Compound & Symmetry & Case & Method & Volume [Å³ per atom] \\
\hline
tetragonal CrMnAsF & P4/nmm & - & r²SCAN+rVV10 & 14 \\
triclinic SrRu$_{2}$SiBi$_{2}$ & P1 & - & r2SCAN & 24 \\
orthorhombic Cu$_{4}$OI$_{2}$ & Ccce & - & r²SCAN+rVV10 & 21 \\
V4Pd5Cu & P4/m & - & r2SCAN & 14 \\
monoclinic Ga$_{2}$Ge$_{3}$N$_{4}$ & P2$_{1}$ & - & r2SCAN & 14 \\
monoclinic Y$_{2}$PtP$_{2}$S & Cm & - & r²SCAN+rVV10 & 20 \\
monoclinic Cd$_{4}$MnFe$_{4}$Al$_{6}$S$_{20}$ & C2 & - & r2SCAN & 22 \\
Li2Mn9GeO12 & P3m1 & - & r²SCAN+U & 13 \\
Fe2OCl4 & C2/m & - & r²SCAN+U+rVV10 & 21 \\
monoclinic Sr$_{2}$ZnGe & P2$_{1}$/m & - & r2SCAN & 30 \\
tetragonal Sc$_{3}$Ir$_{4}$ & I4/mmm & NSP calculation & r2SCAN & 16 \\
triclinic Hg$_{3}$(BH$_{4}$)$_{2}$Te$_{2}$ & P1 & - & r²SCAN+rVV10 & 16 \\
orthorhombic Pb$_{2}$TiO$_{5}$ & Ima2 & - & r²SCAN+rVV10 & 14 \\
monoclinic Sr$_{2}$MgIn$_{2}$N$_{4}$ & Cm & - & r2SCAN & 16 \\
monoclinic Ag$_{12}$Sn$_{19}$ & P2$_{1}$/m & NSP calculation & r2SCAN & 28 \\
orthorhombic CsAgI$_{2}$ & Cmc2$_{1}$ & - & r2SCAN & 42 \\